Calculated properties

crystal  space group  case  method  moment within spheres of topmost atoms (Cr) [μB]
triclinic CrH₁₆C₈O₂Br₂  P1̄, no. 2  (010) surface, terminated by a half layer of H over a half layer of H and HC  r²SCAN+rVV10  3.13